Computed values

MeCp-precovered Ir(111) (1.9 ligands/nm²) with adsorbed HCHO, in-plane cell area 1.61 nm²
functional: RPBE//rev-vdW-DF2
remark: the same calculation in rev-vdW-DF2 missed its lab check on clean surfaces; an adsorbed state may be short-lived; the clean surface's cell may differ in width
ΔE_ads relative to the clean surface (positive = weaker adsorption): 0.14 eV

atomic O adsorbed on Ru(0001) precovered with 1.9 (EtCp) per nm², 1.59 nm² cell
functional: rev-vdW-DF2
remark: this method missed its lab check on clean surfaces; the clean surface's cell may differ in width
ΔE_ads relative to the clean surface (positive = weaker adsorption): 0.11 eV

Mo(C₆H₆) on O-precovered Mo(110) (10.7 O/nm²), in-plane cell area 1.12 nm²
functional: r2SCAN+rVV10//rev-vdW-DF2
remark: the same calculation in rev-vdW-DF2 missed its lab check on clean surfaces; the layer has a lower arrangement that the search missed; it binds differently on the clean surface
ΔE_ads relative to the clean surface (positive = weaker adsorption): 0.74 eV

O₂ on O-precovered Rh(211) (16.9 O/nm²), in-plane cell area 1.07 nm²
functional: rev-vdW-DF2
remark: this method missed its lab check on clean surfaces; the surface itself rearranges; the layer rearranges into a higher form than its reference, and a lower one may exist; an adsorbed state may be short-lived; it may split as it lands; the layer has a lower arrangement that the search missed; may include a further rebuilding of the surface; the layer is metastable
ΔE_ads relative to the clean surface (positive = weaker adsorption): 0.57 eV

AlH3(N(CH3)3) adsorbed on Al/Ni-terminated NiAl(110) precovered with 1.2 iPr-amd per nm², 1.64 nm² cell, iPr-amd: N,N'-diisopropylacetamidinate
functional: RPBE//rev-vdW-DF2
remark: the same calculation in rev-vdW-DF2 missed its lab check on clean surfaces; the clean surface's cell may differ in width
ΔE_ads relative to the clean surface (positive = weaker adsorption): 0.75 eV

Al(CH3)3 adsorbed on Al-terminated θ-CuAl2(001) precovered with 1.6 dmap per nm², 1.83 nm² cell, dmap: 1-dimethylamino-2-propoxide
functional: RPBE//rev-vdW-DF2
remark: the same calculation in rev-vdW-DF2 missed its lab check on clean surfaces; the clean surface's cell may differ in width
ΔE_ads relative to the clean surface (positive = weaker adsorption): 0.48 eV

SiH₃SiHSiH₃ adsorbate on the silicon-terminated (111) face of CoSi₂ already covered by 16.1 additional silicon atoms per square nanometer, in-plane cell area 1.12 nm²
functional: rev-vdW-DF2
remark: this method missed its lab check on clean surfaces; a bond is so stretched that an adsorbate may be little more than its pieces; an adsorbed state may be short-lived
ΔE_ads relative to the clean surface (positive = weaker adsorption): 0.60 eV

cyclo[CCCHCHCH] adsorbed on Ni/Si-terminated NiSi(111) precovered with 13.0 Si per nm², in-plane cell area 1.16 nm²
functional: RPBE//rev-vdW-DF2
remark: the same calculation in rev-vdW-DF2 missed its lab check on clean surfaces; an adsorbed state may be short-lived
ΔE_ads relative to the clean surface (positive = weaker adsorption): 0.25 eV